First-principles data

| Formula | Case | Theory | Remark | Result |
|---|---|---|---|---|
| AlSb (space group F-43m) doped with 2.7×10²⁰ cm⁻³ O occupying 1.56% of the Sb sublattice | periodic array of neutral dopants, at the undoped r2SCAN+rVV10 lattice, site symmetry 3m, no spin-orbit coupling | r2SCAN | not checked against measurements | magnetic moment per impurity atom 1 Bohr magnetons; magnetic moment of the oxygen atom 0.04 Bohr magnetons; magnetization on the sites adjacent to O 0.16 Bohr magnetons |
| β-Ga2O3 (C2/m) containing Pb_Ga defects at 6.3×10²⁰ cm⁻³ (1.67% of all Ga sites) | neutral dopant in a periodic supercell, site coordinated by 6 O, undoped r2SCAN lattice parameters, C_s site symmetry, without SOC | LAK on r2SCAN geometries | not checked against measurements; another form is close in energy, and other methods may prefer it | magnetic moment per impurity atom 1 Bohr magnetons; magnetic moment of the lead atom 0.36 Bohr magnetons; magnetization on the sites adjacent to Pb 0.60 Bohr magnetons |
| ZnO (P63mc) at a doping level of 1.2×10²¹ cm⁻³ (2.78% substitution of Zn by Tl) | periodic array of neutral dopants, at the undoped r2SCAN lattice, no spin-orbit coupling | r2SCAN | not checked against measurements; its carriers are neither clearly free nor bound | magnetic moment per impurity atom 0.46 Bohr magnetons; magnetic moment of the thallium atom 0.11 Bohr magnetons; magnetization on the sites adjacent to Tl 0.21 Bohr magnetons |
| AlN (P63mc) with Pb on 2.78% of the Al sites (1.3×10²¹ cm⁻³) | periodic array of neutral dopants, at the undoped r2SCAN lattice, no spin-orbit coupling | HSE06 on r2SCAN geometries | not checked against measurements | magnetic moment per impurity atom 1 Bohr magnetons; magnetic moment of the lead atom 0.24 Bohr magnetons; magnetization on the sites adjacent to Pb 0.57 Bohr magnetons |